Simulation summary

## Ti5Si3 [P63/mcm], B trapped at a vacancy of Ti, the lowest of the inequivalent Ti sites, B next to 1 Si and 8 Ti, one Si atom moved from its own site to a site of Ti
RPBE on rescaled r²SCAN geometries results
remark: not checked against measurements; a site further from the vacancy may bind it more
binding energy Eb between the vacancy and the B interstitial (zero-point vibrations omitted, positive if binding is favourable): -0.98 eV
vacancy trap binding energy for the boron interstitial (attraction positive, r2SCAN ZPVE included): -0.95 eV

## NbC (niobium carbide) [Fm-3m, #225], B bound to the C vacancy, B in 6-fold Nb coordination
PBEsol on rescaled r²SCAN geometries results
remark: not checked against measurements
binding energy Eb between the vacancy and the B interstitial (zero-point vibrations omitted, positive if binding is favourable): 3.08 eV
vacancy trap binding energy for the boron interstitial (attraction positive, r2SCAN ZPVE included): 3.09 eV